DFT results

| compound | symmetry | system | method | result | expt. |
|---|---|---|---|---|---|
| Be5Au | F-43m, cubic | - | GGA-PBE | density of states within about 0.4 eV of the Fermi energy 0.150 states/eV per atom | - |
| rock-salt PbSe | Fm-3m | (001) surface, 9.3 Å film | GGA-PBE | calculated bandgap energy 0.81 eV | bulk PbSe (halite, Fm-3m): band gap 0.27 eV |